Simulation summary

formula  symmetry  functional  near-Fermi-level density of states (DOS, window half-width ≈ 0.2 eV) [states/eV per atom]
Ga2Ir2Mg  P4/mbm  vdW-DF2  0.251